HSE06 gives BeSnPSb (space group Cc) a lattice parameter a of 8.109 Å, a b of 8.102 Å, a cell length c of 6.960 Å, a ρ of 4.974 g/cm3, an average nearest-neighbor distance of 2.344 Å and an average distance from Sb to its 2 nearest neighbors of 2.465 Å. r2SCAN gives Sb substituting for P in GaAl₃PAs₃ (space group P3m1) (substituted fraction x = 1/4) a lattice parameter a of 4.000 Å, a cell length c of 13.15 Å, a mean dopant–neighbour distance over the 4 closest atoms of 2.593 Å and a per-atom volume change ΔV/V0 of 2.342 %. r2SCAN predicts that S substituting for N in V4CP2N (space group P-3m1) (1 in 4) has a lattice parameter a of 3.087 Å, a cell length c of 10.99 Å, a mean dopant–neighbour distance over the 6 closest atoms of 2.399 Å and a per-atom volume change ΔV/V0 of 3.413 %. r2SCAN predicts that Ca₃ZnAl₃Ge₂ (space group P6̄2m) has a lattice parameter a of 7.024 Å and a cell length c of 4.380 Å. r2SCAN gives CaCu₄In₈ (space group C2/m) a lattice parameter a of 11.15 Å, a b of 9.576 Å and a cell length c of 5.685 Å. HSE06 gives C substituting for O (site 3 of 4) in TaVO₅ (space group Pnma) (substituted fraction x = 1/20) a lattice parameter a of 11.97 Å, a b of 5.545 Å, a cell length c of 7.002 Å, an avg. dopant–NN distance of 1.861 Å and a per-atom volume change ΔV/V0 of 1.561 %. HSE06 gives S substituting for O (site 3 of 3) in La2ZnPtO6 (space group P21/c) (1 in 24) a lattice parameter a of 5.601 Å, a b of 5.811 Å, a cell length c of 9.704 Å, a mean dopant–neighbour distance over the 2 closest atoms of 2.250 Å and a per-atom volume change ΔV/V0 of 2.948 %. PBEsol gives Zn substituting for Ge in MnGaGe (space group P4/nmm) (1 in 8) a lattice parameter a of 3.853 Å, a cell length c of 5.824 Å, a mean dopant–neighbour distance over the 9 closest atoms of 2.581 Å and a per-atom volume change ΔV/V0 of -0.013 %.